First-principles data

DFT-HSE06 gives Y2Bi2O7 (Cm) a calculated bandgap of 2.76 eV.